Computed values

Q: What does r2SCAN+rVV10 give for a shorted capacitor of polar (Pca21) HfO2 (001) between Rh(110) electrodes (8 cation planes thick, fcc Rh strained to fit the film, abrupt single-domain model, polarization counted from cubic fluorite, polarized from bottom to top, with one O moved from the film's outermost layer into the electrode at the top interface, one per 79 Å², neutral cell, planes counted from the interface that the polarization points away from) (remark: not checked against measurements)?
A: The defect-induced band-edge shift in cation plane 7 (referenced to E_F) is -0.28 eV and the defect-induced band-edge shift in cation plane 8 (referenced to E_F) is -0.15 eV.

Task: estimate the HSE06 result for Si on the Zr site adjacent to Cl on the O site in m-ZrO₂ (charge 0, spin 1/2, on the O site with 3 Zr at a mean 2.09 Å, about C1 symmetry, nucleus: Si with 5 O at 1.72 to 1.86 Å and 1 Cl at 2.35 Å, part of the defect, 4.67 Å from the atom with the most spin) (remark: this charge is never the stable one).
Answer: Voronoi spin population of the atom 0.000 electrons

Task: estimate the r2SCAN result for a C dangling bond (backed by three C, a C on a Si site of the top layer) with Al in place of the C near the interface of SiO2 on the polar faces of 4H-SiC (model 4) (1.1 Å from the SiO₂/4H-SiC(0001) Si-face interface (interface 1), on the 4H-SiC side) (remark: one site in one model; not checked against measurements).
Answer: passivation reaction energy (negative if exothermic) exchanging atoms with fcc Al and graphite (Fermi level at mid-gap of 4H-SiC) -3.33 eV

Q: What does r2SCAN+rVV10 give for I-covered InP(110) at a coverage of 2.7 I atoms/nm², starting from the clean surface (1.47 nm² slab cell) (remark: a rebuilt layer, which a real surface needn't reach)?
A: The average Bader atomic charge before the modification, for lifted surface In bonded to 2 of the added I is 0.87 e, the mean Bader charge after the modification, lifted surface In bonded to 2 I of the added atoms is 1.02 e, the avg. In–P backbond length, pre-modification (only bonds left intact, raised surface In with 2 added I attached) is 2.509 Å and the average length of the intact In–P back bonds after surface modification (lifted surface In bonded to 2 added I) is 2.602 Å.

Task: estimate the scalar-relativistic ωB97M-V result for the lutetium–lead neutral-atom pair in isolation (head-on approach along the lowest potential curve found, at the stated c.m. energy) (remark: not checked against measurements; lacks spin-orbit coupling, which matters here).
Answer: classical turning point at 1 eV 2.217 Å, classical turning point at 3 eV 2.088 Å, classical turning point at 10 eV 1.853 Å, classical turning point at 30 eV 1.586 Å and classical turning point at 100 eV 1.283 Å

Task: estimate the ωB97M-V/SMD//B3LYP-D4 result for Si-N bond scission by aqueous H₃PO₄ in Si(OH)₃-NHSi(OH)₃ (a model cluster for Si3N4) (3 extra explicit H2O, [etchant] = 1 M, associative pathway) (remark: this method missed its lab check; ωB97M-V's Si-N barriers are far below those from measured etch rates).
Answer: gas-phase electronic contribution to ΔG‡ at 25 °C -137.7 kJ/mol, implicit solvation term in ΔG‡ (25 °C) 87.2 kJ/mol and ZPE contribution to ΔG‡ at 25 °C 16.5 kJ/mol

Q: What does r2SCAN on HSE06 geometries give for P on the C site adjacent to F on the C site in 4H-SiC (4H polytype, charge +1, spin 1/2, on the quasi-cubic site of C and the quasi-cubic site of C, about C1 symmetry, nucleus: F with 1 Si at 1.63 Å, part of the defect, 2.23 Å from the atom with the most spin)?
A: The Voronoi spin population of the atom is 0.060 electrons.

Task: estimate the r2SCAN with half a core hole result for an O atom (neighbours Ga at 1.81 Å (which has 4 O), Ga at 1.83 Å (4 O), Zn at 1.99 Å (4 O)) in amorphous Ga-Zn-O with Ga:Zn = 1:2 (defect-free, melt-quenched sample 1, broadened by 1 eV, energy scale aligned to the experimental peak of ZnO) (remark: not checked against measurements; a learned potential made the glass).
Answer: O K-edge XAS peak cross-section (1st of 3 peaks) 1.29 Mb, O K-edge XAS peak cross-section (peak 2 of 3) 1.24 Mb and photoabsorption cross-section σ at the 3rd of 3 O K-edge peaks 0.42 Mb

Q: What does HSE06 give for Sc on the Hf site adjacent to N on the O site in monoclinic HfO₂ (P2₁/c) (charge +1, spin 1/2, on the O site with 3 Hf at a mean 2.08 Å, about C1 symmetry, nucleus: O with 3 Hf at 2.05 to 2.11 Å, 2.72 Å from the atom with the most spin)?
A: The ¹⁷O Fermi contact term is -9.18 MHz, the anisotropic ¹⁷O hyperfine coupling constant b (A∥ = a + 2b) is -4.81 MHz, the ¹⁷O quadrupole coupling constant is -0.93 MHz, the asymmetry parameter η is 0.40, the Voronoi spin population of the atom is 0.027 electrons and the s-orbital spin population in the atom's PAW sphere is 0.001 electrons.

Q: What does BEEF-vdW on rev-vdW-DF2 geometries give for an ordered monolayer of the phosphonic acid C10H6F17O3P (R-PO(OH)2 → RPO3H* + ½ H2, R = 1H,1H,2H,2H-perfluorodecyl) on clean rhodium (111) surface (surface density 2.3 molecules per nm², 1 in each cell) (remark: not checked against measurements)?
A: The grafting energy per molecule from the vapour onto the ungrafted surface (favourable when negative) is -1.41 eV and the WF of the uncoated surface is 5.36 eV.

Q: What does ωB97M-V/SMD//B3LYP-D4 give for the breaking of the Si-O bond in a cluster model of SiGe, Si(GeH₃)₃-OH, by HF with H₃O⁺ participation in the aqueous phase (1 M pre-complexed etchant, +3 explicit H2O, associative route) (remark: this method missed its lab check)?
A: The electronic energy ΔE of the prereaction complex referenced to the free reactants is -45.0 kJ/mol, the E_el(TS1) − E_el(separated reactants) for Si–F bond formation with H transfer is -18.0 kJ/mol, the electronic energy of the intermediate (IM, adduct) relative to the separated-reactant asymptote is -35.4 kJ/mol and the electronic energy of the post-reactive complex measured from the reactants at infinite separation is -64.1 kJ/mol.

Task: estimate the harmonic transition-state theory on r2SCAN+rVV10//rev-vdW-DF2 result for CH₃C(C)NH* → CH₃CNH* + C* on Pt(111) (remark: the same calculation in rev-vdW-DF2 missed its lab check on barriers).
Answer: log₁₀ of the forward rate constant k_f (s⁻¹) at 200 °C 3.6, log₁₀ of the forward rate constant k_f (s⁻¹) at 300 °C 5.3, log₁₀ of the forward rate constant k_f (s⁻¹) at 400 °C 6.4 and log10 of the reverse rate coefficient in s⁻¹ per surface site at 300 °C, for unit coverages of the reacting species 1.8

Q: What does RPBE//r2SCAN+rVV10 give for the etch step (*O)3Si(OCH3) + HF(g) + HF(g) → (*O)3SiF + CH3OH(g) + HF(g) (HF replacing OCH3, with a second HF as the proton's relay) on α-cristobalite SiO₂(101) with 4.9 OCH₃ per nm² (A_cell = 1.63 nm²) (remark: not checked against measurements)?
A: The coadsorption energy E_coads of both reactant molecules (negative = bound) is -0.51 eV, the reaction energy ΔE_r (free reactants → free products) is -0.58 eV, the reaction energy from separated reactants to adsorbed products is -0.98 eV and the desorption energy E_des of both gas-phase products is 0.40 eV.

Q: What does r2SCAN+rVV10 give for a shorted capacitor of wurtzite Al0.67Sc0.33N (0001) between W(110) electrodes (8 cation planes thick, ordered alloy with zigzag chains of the rarer cation, bcc W strained to fit the film, abrupt single-domain model, with 2/3 N added for each outermost cation at its top interface, polarized away from the top interface, at the interface that the polarization points away from) (remark: not checked against measurements; an electrode reconstructed)?
A: The density of atomic contacts across the interface between film-side N and electrode-side W is 37.4 per nm², the smallest interatomic separation between film-side N and electrode-side W is 1.88 Å, the mean contact distance between the film's nitrogen and the electrode's tungsten atoms is 2.07 Å, the density of atomic contacts across the interface between film-side Al and electrode-side W is 10.9 per nm², the smallest interatomic separation between film-side Al and electrode-side W is 2.83 Å and the mean contact distance between the film's aluminum and the electrode's tungsten atoms is 3.07 Å.

Q: What does ωB97X-D3(BJ) give for the reactant complex of the gas-phase addition Mo((CH3)3CN)2Cl2 + BH3 → MoH(BH2NC(CH3)3)((CH3)3CN)Cl2 (spin multiplicity 1)?
A: The d(B–H) for the bond broken by the reaction is 1.29 Å, the Mayer bond order (MBO) of the B–H bond cleaved during the reaction is 0.58, the Mo–H distance (bond formed in the reaction) is 1.85 Å, the Mayer bond order of the Mo–H bond formed in the reaction is 0.29, the B–N distance (bond formed in the reaction) is 3.41 Å and the Mayer bond order of the B–N bond formed in the reaction is 0.00.

Q: What does HSE06 on r2SCAN+rVV10 geometries give for wurtzite Al0.75Sc0.25N with Zn on 8.33% of the cation sites and Hf on 8.33% of the cation sites (stress-free, one quasi-random Al28Sc12Hf4Zn4N48 cell, uniform polarization reversal through the layered hexagonal structure)?
A: The calculated E_g (at the transition state) is 2.70 eV.

Q: What does vdW-DF2 give for ZrCl₄ on an initially clean (100) surface of TaC (adsorbed as the whole molecule, 0.78 per square nanometre)?
A: The minimum Zr-C distance between adsorbate Zr and surface C is 2.13 Å.

Q: What does HSE06 on r2SCAN geometries give for a Ga atom (bonded to 4 O; 2.72 Å from the defect) at interstitial H (charge -1; as a hydroxyl; nearest metals Ga at 2.7 Å, Zn at 2.7 Å, In at 2.8 Å, In at 3.0 Å and In at 3.2 Å) in a-InGaZnO (In:Ga:Zn = 10:1:1) (remark: such values missed their lab check; a learned potential made the glass; it may ionize in a larger cell; metals trap two of the electrons, and in HSE06 such forms are almost never as stable as charge +1; includes a lasting rearrangement of the glass)?
A: The ⁷¹Ga C_Q is -12.3 MHz.

Task: estimate the LAK on r2SCAN geometries result for an In atom (neighbours O at 2.02, 2.07, 2.26 and 2.27 Å; H at 1.79 Å; nearest metal Zn at 3.31 Å; 1.79 Å from the defect) at an O vacancy holding two H (charge +2; as one H on metal and a hydroxyl; the missing O was bonded to 2 In, 1 Ga and 1 Zn; nearest metals In at 2.2 Å, Zn at 2.2 Å, In at 2.3 Å, Ga at 2.3 Å and In at 3.4 Å) in a-InGaZnO (In:Ga:Zn = 5:1:3) (remark: such values missed their lab check, which had only other elements; a learned potential made the glass).
Answer: nuclear quadrupole interaction constant C_Q(¹¹⁵In) 247 MHz and electric field gradient asymmetry parameter 0.06

Task: estimate the transition-state theory on HSE06-D3(BJ)//r2SCAN+rVV10 result for the etch step (*Si)(*SiH)Si(OH)2 + H2O(g) → (*Si)Si(OH)3 + *SiH2 (H2O breaking the Si-Si chain bond; once the site has reacted with 1 H2O) on hydrogen-terminated silicon (110) with one Si-H bond per top-layer atom (A_cell = 1.25 nm²) (remark: r2SCAN+rVV10 missed its lab check on barriers).
Answer: common logarithm of the rate in s⁻¹ per empty site for crossing the barrier from the gas at 1 Torr and 25 °C -19.0, common logarithm of the rate in s⁻¹ per empty site for crossing the barrier from the gas at 1 Torr and 250 °C -10.1, common logarithm of the rate in s⁻¹ per empty site for crossing the barrier from the gas at 1 Torr and 600 °C -5.1, base-10 logarithm of the first-order rate constant in s⁻¹ for reaction of the adsorbed reactant at 25 °C -15.6, base-10 logarithm of the first-order rate constant in s⁻¹ for reaction of the adsorbed reactant at 250 °C -3.9 and base-10 logarithm of the first-order rate constant in s⁻¹ for reaction of the adsorbed reactant at 600 °C 2.4

Task: estimate the RPBE on r2SCAN geometries result for dissolved Ir in Mo (Im-3m) (remark: the same calculation in r2SCAN missed its lab check on differences between solutes).
Answer: activation energy for vacancy-mediated diffusion at equilibrium, referenced to the most stable site 3.37 eV

Task: estimate the RPBE on rescaled rev-vdW-DF2 geometries result for a substitutional Nb impurity at a lattice site 4.1 Å beneath the (111) surface of Cu (remark: the same calculation in rev-vdW-DF2 missed its lab check on pure metals).
Answer: substitutional energy of Nb at the Cu site (μ_Nb and μ_Cu from the pure solids) 1.17 eV

Task: estimate the r2SCAN result for N on O's site next to P on Si's site in HfSiO4 (I41/amd) (charge 0, Cs symmetry).
Answer: N–P bond length at the defect 1.553 Å and total magnetic moment (spin contribution) 0 Bohr magnetons

Q: What does r2SCAN give for Co substituting for Sc at the coincidence interface of Al3Sc(111) with Ti-terminated TiN(111) (substituting for Sc 2.9 Å from the interface plane, one solute atom per 0.87 nm², matched at 1:4 surface cells, rotated by 0°, TiN strained by -3.4% and -3.4%) (remark: not checked against measurements; an idealized interface, with no sites tried inside the TiN)?
A: The energy change on moving the solute from a substitutional site in bulk Al₃Sc to the segregation site is -0.01 eV.